Simulation summary

wurtzite zinc oxide (P63mc, #186), complex formed by lithium incorporated on the zinc sublattice and a zinc monovacancy (Li_Zn–V_Zn), charge -1, spin 1, about C1 symmetry, nucleus: Zn with 4 O at 1.90 to 2.02 Å, 3.92 Å from the atom with the most spin | r2SCAN on HSE06 geometries (remark: the isotropic part lacks core polarization) | isotropic hyperfine coupling constant of ⁶⁷Zn: -9.01 MHz | Zn-67 anisotropic HFCC A_dip (A∥ = A_iso + 2A_dip): -1.14 MHz